Calculated properties

Calculations on the (010) surface of V₃NbC₂ in Imma with r2SCAN yield a work function of 3.49 eV.
Calculations on the (310) surface of perovskite WNaO₃ with r2SCAN yield a work function of 3.87 eV.